First-principles data

1. bare W(110) surface, MoOCl4 adsorbed on a full inhibitor layer of butanethiol (bound by BuSH → C4H9S* + ½ H2; 6.1 per nm²), less one molecule per cell,, 1.48 nm² cell: transition-state theory on optB88-vdW//r²SCAN+rVV10 (remark: not checked against measurements; the reference layer relaxed to a lower form; with estimated vibrations) Arrhenius activation energy of molecular desorption at 400 °C 3.47 eV, log10(k_des/s⁻¹) for molecular desorption at 250 °C -15.5, log10(k_des/s⁻¹) for molecular desorption at 400 °C -8.0, log10(k_des/s⁻¹) for molecular desorption at 550 °C -3.3
2. amorphous SiO2 with 4.1 OH per nm², reaction O-H* + HfCl4 → O-HfCl3* + HCl at a full inhibitor layer of (dimethylamino)dimethyl(octyl)silane (bound by SiMe2(nOct)(NMe2) + H* → SiC10H23* + C2H7N; 2.8 per nm²), less one molecule per cell,, 1.45 nm² cell, gas at 10 Pa: transition-state theory on r²SCAN+rVV10 (remark: not checked against measurements; an unconfirmed saddle; one patch of a glass that a learned potential made; the reference layer relaxed to a lower form; the slab has a lower form; with estimated vibrations) Arrhenius activation energy for reaction from the adsorbed state (250 °C) 0.82 eV, log10(ν / s⁻¹) of the reaction out of the adsorbed state at 250 °C 13.1, base-10 logarithm of the unimolecular rate constant from the adsorbed state in s⁻¹ at 250 °C 5.2, log kb (base 10, backward reaction, s⁻¹) at 250 °C 12.5, log10 of the reaction probability per impingement at T = 250 °C -3.1
3. amorphous HfO2 with 6.7 OH per nm², reaction O-H* + SiH3(nBu) → O-SiH2(nBu)* + H2 (SiH3(nBu) = butylsilane), 1.19 nm² cell, gas at 10 Pa: transition-state theory on HSE06-D3(BJ)//r²SCAN+rVV10 (remark: r2SCAN+rVV10 missed its lab check on sticking probabilities; a lower path may exist; one patch of a glass that a learned potential made) Arrhenius activation energy for reaction from the adsorbed state (250 °C) 1.12 eV, base-10 logarithm of the unimolecular rate constant from the adsorbed state in s⁻¹ at 250 °C 0.1, log kb (base 10, backward reaction, s⁻¹) at 250 °C -6.0, log10 of the reaction probability per impingement at T = 250 °C -8.0
4. AlN(0001), with NH2 on three in four of the top Al atoms and NH3 on the rest, carrying the product of Mo(MeCp)(CO)2(NO) → Mo(MeCp)(CO)(NO)* + CO, reaction Mo(MeCp)(CO)(NO)* + H2 → MoH(CO)(NO)* + MeCpH, 1.00 nm² cell, gas at 10 Pa: transition-state theory on HSE06-D3(BJ)//r²SCAN+rVV10 (remark: not checked against measurements; other bonds change too; the adsorbed and transition states count from slightly different forms of the surface; the polar slab has an unscreened field; the reference surface relaxed to a lower form) log10 of the net rate per site in s⁻¹ at 150 °C, ignoring competing reactions -13.5, log10 of the net rate per site in s⁻¹ at 250 °C, ignoring competing reactions -10.3, log10 of the net rate per site in s⁻¹ at 350 °C, ignoring competing reactions -8.1, log10 of the net rate per site in s⁻¹ at 450 °C, ignoring competing reactions -6.5